Compound	System	Method	Remark	Oxygen-17 quadrupolar coupling C_Q [MHz]
amorphous Ga2O3	O atom (bonded to 3 Ga; 2.70 Å from the defect) at interstitial H (charge -1; as a hydroxyl; nearest metals Ga at 2.4 Å, Ga at 2.7 Å, Ga at 2.8 Å, Ga at 2.9 Å and Ga at 3.1 Å)	HSE06 on r2SCAN geometries	such values missed their lab check; a learned potential made the glass; metals trap two of the electrons, and in HSE06 such forms are almost never as stable as charge +1	6.01